Computed values

| Formula | Symmetry | Functional | Theoretical band gap [eV] | expt. |
|---|---|---|---|---|
| Ra6Bi2O11 | P1 | HSE06 | 2.46 | - |
| diboron trioxide | P3_2, #145 | DD-r2SCANH | 12.78 | B2O3 (α, hexagonal, P3121): band gap = 9.0 eV |
| YbGeN2 | I-42d, #122 | HSE06 | 1.84 | - |
| CuPtS2 | I4_1/amd, #141 | r2SCAN+rVV10 | 0.00 | - |